Calculated properties

At the HSE06 on r²SCAN geometries level, an In atom (bonded to 5 O at 2.00 to 2.15 Å) in a-InGaZnO4 (low density, 5.53 g/cc) (defect-free, quenched sample 6) (remark: such values missed their lab check, which had only other elements; a learned potential made the glass) shows a ¹¹⁵In NMR quadrupolar coupling parameter C_Q of 182 MHz.

At the r²SCAN+rVV10 level, wurtzite GaN with B on 16.7% of the cation sites ((0001) film at -2% biaxial strain, one quasi-random Ga40B8N48 cell, single domain) (remark: not checked against measurements) shows a piezoelectric stress coefficient e33 of -0.13 C/m2, a piezoelectric stress coefficient e31 of -0.60 C/m2, a piezoelectric stress coefficient e15 of -0.37 C/m2 and an effective piezoelectric stress coefficient e31,f of a clamped film of -0.57 C/m2.

According to ωB97M-V without VV10//ωB97X-D3(BJ), gaseous Mo(cod)(CO) (name: carbonyl(1,5-cyclooctadiene)molybdenum) has a permanent electric dipole moment of 3.91 D.

At the r²SCAN on HSE06 geometries level, the Mg-vacancy pair (Mg_Si–V_O) in quartz (SiO2) (P3221) (charge -1, spin 1/2, about C1 symmetry, nucleus: Mg with 3 O at 1.82 to 1.85 Å, part of the defect, 3.22 Å from the atom with the most spin) shows a ²⁵Mg NQCC of 31.5 MHz and a net spin within the atom's Voronoi cell of 0.082 electrons.

According to scalar-relativistic PBE0, a pair of neutral Na and Mg atoms in vacuum (lowest electronic state found, spin-unrestricted) (remark: unlike r2SCAN's) has a N↑ − N↓ at 0.6 Å separation of 1.

According to ωB97X-D3(BJ), gaseous CdH2 (name: cadmium dihydride) has a vibrational zero-point energy of 0.308 eV.

At the r²SCAN with a full core hole level, an O atom (neighbours Ga at 1.81 Å (which has 4 O), In at 2.10 Å (5 O), In at 2.19 Å (6 O); 2.87 Å from the defect) at an O vacancy (charge +2; the missing O was bonded to 1 In, 1 Ga and 1 Zn; nearest metals Zn at 2.1 Å, Ga at 2.7 Å, In at 2.9 Å, Zn at 3.4 Å and Ga at 3.5 Å) in amorphous In-Ga-Zn oxide (In:Ga:Zn = 1:2:1) (1 eV broadening, energy scale calibrated to ZnO's measured peak) (remark: such values missed their lab check; a learned potential made the glass; includes a lasting rearrangement of the glass) shows a photon energy at which the O K-edge absorption cross section first reaches 0.25 Mb of 531.83 eV, an O K-edge XAS centroid (528–548 eV) of 538.37 eV, a 1st peak energy in O K-XANES (of 3 peaks) of 534.3 eV, an O K-edge absorption peak energy (2nd of 3 peaks) of 539.3 eV and an energy of the 3rd of 3 peaks in the O K-edge XAS spectrum of 545.5 eV.

According to HSE06 on r²SCAN geometries, an O atom (bonded to 1 In and 2 Ga at 1.80 to 2.27 Å) in amorphous In-Ga-Zn-O (In:Ga:Zn = 2:1:1) (defect-free, quenched sample 5) (remark: such values missed their lab check; a learned potential made the glass; the sign means little, as η is near 1) has a ¹⁷O NMR quadrupolar coupling parameter C_Q of 3.77 MHz.

At the PBE0-D3(BJ)//ωB97X-D3(BJ) level, the gas-phase dissociative electron attachment e⁻ + SnCl4(NCMe) → SnCl3(NCMe)⁻ (as loosely held pieces) + Cl (NCMe: acetonitrile) (remark: not checked against measurements) shows a reaction threshold energy from thermochemistry at 0 K of -0.79 eV.

According to ωB97M-V/C-PCM//B3LYP-D4, Si–Si bond rupture in aqueous medium with H2F3⁻ as the etching species (silicon represented by the cluster SiH(SiH3)2–SiH3) (3 further explicit waters, etchant at 1 mol/L, associative path) (remark: this method missed its lab check; the change with temperature is unreliable) has a log10(k_Eyring/s⁻¹) per bond at 80 °C with 1 mol/L etchant of -6.6.

According to ωB97X-D3(BJ), gaseous Hf(iPr)(OMe)3⁺ (doublet, cation of: isopropyltrimethoxohafnium) has a Hf–C interatomic distance (central atom to ligand) of 2.454 Å, a Hf–O interatomic distance (central atom to ligand) of 1.889 Å, a smallest angle subtended at hafnium by its carbon and oxygen neighbours of 105 deg, a largest ∠C–Hf–O of 109 deg, a minimum O-Hf-O angle of 112 deg and a maximum O-Hf-O angle of 113 deg.

According to HSE06-D3(BJ)//r²SCAN+rVV10, the reaction [C7H5O2]* + MoO2Cl2 → Cl* + [C7H5O2]MoO2Cl at a full inhibitor layer of benzoic acid (bound by PhCOOH + NH2* → C7H5O2* + NH3; 4.3 per nm²), less one molecule per cell, on amorphous Si3N4 film surface with NH2 and NH site densities of 4.3 and 4.3 nm⁻², respectively (1.16 nm² cell) (remark: not checked against measurements; from a constrained structure, not a true saddle; its edge-sharing tetrahedra may be unusually reactive; one patch of a glass that a learned potential made; the slab has a lower form; the true top may be higher) has a transition-state energy referenced to the reactants at infinite separation of 0.69 eV and a ΔE‡ (from the adsorbed state) of 1.45 eV.

According to r²SCAN+rVV10//rev-vdW-DF2, the reaction Rh(CF3C(O)CC(CF3)O)(CO)2* → Rh(CO)2* + CF3C(O)CC(CF3)O* on Rh(111) (remark: the same calculation in rev-vdW-DF2 missed its lab check; the barrier may be far too high, as the path may not begin at the reactant's lowest pose; the slab's lower magnetic state isn't used) has an E_a from the adsorbed reactant of 0.79 eV.

According to ωB97X-D3(BJ), the transition state of the gas-phase reaction Al(CH3CH(CH3)O)(CH3)2 + Si(NH2)4 → Al(CH3)2(NH2) + Si(NH2)3(OCH(CH3)2) (singlet path, step 1 of 2; second reactant: a molecular model of an amino group; surface modeled: silicon nitride) has an imaginary-mode wavenumber (magnitude) of 132 1/cm and a total Hirshfeld charge of the reactant 1 fragment of -0.02 e.

At the harmonic transition-state theory on optB88-vdW//rev-vdW-DF2 level, Co(acac)2 + O → Co(CH3C(O)CHC(CH2)O)(acac) + OH (all species adsorbed on Co(0001)) (acac: acetylacetonate) (remark: the same calculation in rev-vdW-DF2 missed its lab check on barriers; the barrier may be too low, as DFT didn't follow the whole path) shows a log10 of the forward rate constant in s⁻¹ at 200 °C, per site at unit coverages of 4.9, a log10 of the forward rate constant in s⁻¹ at 300 °C, per site at unit coverages of 6.2, a log10 of the forward rate constant in s⁻¹ at 400 °C, per site at unit coverages of 7.1 and a base-10 logarithm of the per-site reverse rate constant in s⁻¹ at 300 °C and unit coverages of 6.0.

According to HSE06 ΔSCF on r²SCAN geometries, F on C's site next to P on Si's site in 4H-SiC (P63mc) (4H polytype, charge +2, on the C site with 4 Si at 1.89 Å and the Si site with 4 C at 1.89 to 1.90 Å, atom: F with 2 Si at 1.83 to 1.84 Å, part of the defect) (remark: such values missed their lab check, which had only other elements) has a F 1s core-level shift with respect to F_C in the +1 charge state of 0.37 eV.

At the vdW-DF2 level, HO2 adsorbed on the clean Cu(111) surface (coverage 1.14 per nm², reacted: split into OH (on Cu) and O (on Cu), 1 O-O bond opened) (remark: the same calculation in r2SCAN+rVV10 missed its lab check; other products may be lower) shows a reactive adsorption energy relative to the gas-phase molecule (negative = exothermic) of -4.23 eV.

At the r2SCAN level, wurtzite-type GaN with lanthanum substituted on 16.7% of the cation sites ((0001) film at +2% biaxial strain, one quasi-random Ga40La8N48 cell, single domain) (remark: not checked against measurements) shows an elastic stiffness C11 of 236 GPa, an elastic stiffness C12 of 100 GPa, an elastic stiffness C13 of 91 GPa, an elastic stiffness C33 of 267 GPa and an elastic stiffness C44 of 71 GPa.

At the RPBE//r²SCAN+rVV10 level, AlN(0001), with NH2 on three in four of the top Al atoms and NH3 on the rest, after replacing 6.0 NH2 per nm² by F (1.00 nm² cell) (remark: the polar slab has an unscreened field) shows a vacuum level offset between the modified and unmodified surfaces (modified minus unmodified), referenced to the bulk-like region of the slab of 0.91 eV.

At the r2SCAN level, the Σ15 (5-12)[11-2] symmetric tilt grain boundary in diamond-cubic Si (remark: not checked against measurements; may depend on the cell's size) shows a W_sep of 2.32 J/m2.

According to HSE06, F on O's site in amorphous In-Ga oxide (In:Ga = 1:5) (at an O site originally bonded to Ga at 1.83 Å, Ga at 1.85 Å, In at 2.13 Å) (remark: a learned potential made the glass; not checked against measurements; one site in one model) has an energy change on filling the oxygen vacancy from ½F2 (charge 0 before and +1 after, Fermi level at the conduction band edge, negative if favourable) of -3.77 eV and an energy change on filling the oxygen vacancy from ½F2 (charge +2 before and +1 after, Fermi level at the conduction band edge, negative if favourable) of -5.95 eV.

According to PBEsol with a finer k-mesh on r²SCAN+rVV10 geometries, a shorted capacitor of tetragonal (P4mm) PbTiO3 (001) between Pt(001) electrodes (9 cation planes thick, ending in PbO, fcc Pt strained to fit the film, abrupt single-domain model) (remark: the same calculation in r2SCAN+rVV10 missed its lab check; the film is so thin that its interfaces distort its middle; includes any change in the interface's bonding) has an n-type Schottky barrier for P away from the electrode relative to P toward it of 0.26 eV.

At the TASK level, interstitial H near the interface of SiO2 on the polar faces of 4H-SiC (2.0 Å into the amorphous SiO2 from interface 2, the C face, (000-1), of 4H-SiC against SiO2, bonded to 1 O at charge +1, bonded to 1 C at charge -1) (remark: one site in one model; a metastable level in HSE06; the H stays a proton, with its electrons on the stack's own atoms; the same calculation in HSE06 missed its lab check) shows an E_t − E_v (+1/0), 4H-SiC of 0.69 eV.

At the harmonic transition-state theory on RPBE//rev-vdW-DF2 level, the reaction CCN* → C2* + N* on Ir(111) shows a log10 k_f(200 °C) in s⁻¹ of -17.0, a log10 k_f(300 °C) in s⁻¹ of -11.9, a log10 k_f(400 °C) in s⁻¹ of -8.3 and a base-10 logarithm of the per-site reverse rate constant in s⁻¹ at 300 °C and unit coverages of -2.1.